At the r2SCAN+rVV10 level, Ga/V co-substituted Pca2₁ ZrO2 (Ga on 9.38% of cation sites, V on 9.38% of cation sites) (zero stress, one Zr26Ga3V3O64 special quasirandom structure (SQS)) (remark: the polar phase is strongly distorted) shows a mean Bader charge on Ga atoms of 2.01 e, a mean Bader charge on Zr atoms of 2.69 e, a mean Bader charge on V atoms of 2.35 e and a mean Bader charge on O atoms of -1.30 e.